DFT results

* WPd3 in I4/mmm, external pressure of 10 GPa: DFT (r2SCAN) density of states within about 0.2 eV of the Fermi level 0.591 states/eV per atom, mean Fermi velocity 4.324 10⁵ m/s
* MoPt3 in I4/mmm: DFT (LDA) density of states within about 0.2 eV of the Fermi level 0.778 states/eV per atom, mean Fermi velocity 4.249 10⁵ m/s
* Ti3MoRu2 in P4/mmm: DFT (r2SCAN) density of states within about 0.2 eV of the Fermi level 0.632 states/eV per atom
* CrCo5 in P-62m, at the lattice parameters of CrIr5: HISS density of states within about 0.2 eV of the Fermi level 0.264 states/eV per atom, spin polarisation near the Fermi level 36.55 %, largest spin moment on one atom 3.855 μB
* ZrNiCuAl in P-6m2: DFT-PBEsol density of states within about 0.2 eV of the Fermi level 0.624 states/eV per atom, shear modulus (Hill average) 70.06 GPa, Young's modulus (Hill average) 182.0 GPa, elastic constant C11 257.7 GPa, elastic constant C12 105.2 GPa, elastic constant C13 94.43 GPa
* HfZrTiSe6 in P312, at 2 GPa: r²SCAN+SOC density of states within about 0.2 eV of the Fermi level 0.109 states/eV per atom
* MoVSe2Te2 in P3m1: DFT (LDA) density of states within about 0.2 eV of the Fermi level 0.318 states/eV per atom, spin polarisation near the Fermi level -27.12 %, largest spin moment on one atom 0.737 μB
* 2H-NbS2 in P63/mmc: HSE06+D3(BJ) density of states within about 0.2 eV of the Fermi level 0.708 states/eV per atom